Calculated properties

formula & space group & system & method & remark & result \\
\hline
Hf6NO & P-3 & - & HSE06 & - & calculated energy band gap 0.00 eV \\
CsBe2I5 & C2 & - & r2SCAN & - & CBM effective mass 0.49 m_0 \\
Pt7Al & Fm-3m & uniaxial strain ε = +2% along [111] & HSE06 & doubtful: the average over energy may be far from the value at the Fermi level itself, and can even change the other way & density of electronic states g(E) within roughly 0.2 eV on either side of the Fermi level 0.832 states/eV per atom \\
W2Mo2S2Te5Se & Cm & biaxial ε∥ = +1.5%, (001) plane & r2SCAN+D3(BJ) & - & CBM effective mass 0.62 m_0 \\
HfZr2S6 & P-3m1 & - & LAK & - & mh* (harmonic average over directions) 0.268 m_0 \\
CeIrAl4Ga2 & P4/mmm & keeping the CeIrAl4Si2 lattice & HSE12s & - & calculated energy band gap 0.00 eV \\
Rh2AuGe & Fm-3m & - & vdW-DF3-opt2 & - & density of electronic states g(E) within roughly 0.2 eV on either side of the Fermi level 0.626 states/eV per atom; Fermi velocity averaged over the Fermi surface 3.828 10⁵ m/s \\
ZrPd2O6 & P-31m & - & LDA & - & mh* (harmonic average over directions) 1.323 m_0; G_VRH 90.59 GPa; Young's modulus E in the Hill approximation 240.2 GPa; C11 372.0 GPa; C12 195.7 GPa \\
Bi2O2ClBr & - & two-dimensional structure & r2SCAN & - & EA 4.67 eV \\
BiSbSe3 & Pm & - & PBEsol & - & relative energy E_rel (reference: P21/m ordering) -1.044 meV/atom \\
PbCu2O3 & Cmmm & keeping the CaCu2O3 lattice & WC & - & density of electronic states g(E) within roughly 0.2 eV on either side of the Fermi level 0.371 states/eV per atom \\
Au7Si2 & P-3m1 & - & PET-OMat-S (machine-learned potential) & - & V/N 17.6 Å³ per atom \\
Eu4Sb2O & I4/mmm & - & PBEsol & - & V/N 26.7 Å³ per atom \\
CuAs2PtO6 & R3 & - & MACE-MPA-0 (machine-learned potential) & - & bulk modulus B0 35 GPa \\
RhIrAl & Fmmm & - & OFR2 & - & calculated energy band gap 0.00 eV \\
AgAuGa2Se4 & I-4 & +2.25% strain along the [100] axis, no transverse cell relaxation & HSE06 & - & calculated Eg^dir 0.750 eV; E(ε) − E(0) 2.872 meV/atom; σ (uniaxial, tension positive) 1.727 GPa \\
Co6PtGe4 & P3m1 & - & HSE06 & doubtful & enthalpy of formation -0.14 eV/atom \\
LiO2Br & P42/ncm & biaxial ε∥ = +1.2%, (001) plane & DD-RSH-CAM & - & calculated energy band gap 5.08 eV \\
Ni2CuAl3 & P3m1 & keeping the Ni2AgAl3 lattice & mBEEF & - & calculated energy band gap 0.00 eV \\
In2AlTeSe2 & Cm & - & LDA & - & calculated Eg^dir 0.676 eV \\
HgGa4As4S & R3m & - & PBEsol & without LO-TO splitting & maximum zone-center phonon frequency (no LO-TO splitting) 347 cm⁻¹ \\
Cd2Zn2S3Se & P3m1 & on the lattice of Mg2Zn2S3Se & GLLB-SC & - & calculated Eg^dir 2.610 eV \\
Co2In3MnS8 & R-3m & - & SevenNet-l3i5 (machine-learned potential) & - & softest optical mode frequency at q = 0 (negative if unstable) 44.15 cm⁻¹ \\
MnIn2S2Se2 & C2 & parallel spin configuration & r2SCAN & - & V/N 26.7 Å³ per atom \\